Computed values

Se vacancy near the interface of amorphous HfO2 on monolayer WSe2, 1.6 Å into the monolayer WSe2 from interface 2, at a site bonded to 3 W, Fermi level at the VBM of monolayer WSe2, against trigonal Se by HISS (remark: one site in one model; not checked against measurements) -> formation energy (charge 0) 3.11 eV, formation energy (charge -1) 4.26 eV, formation energy (charge -2) 6.05 eV
N(CH3)2 on the Si-terminated (111) surface of NiSi2 by rev-vdW-DF2 (remark: this method missed its lab check) -> formation energy (against CH4(g), NH3(g) and H2(g)) 0.87 eV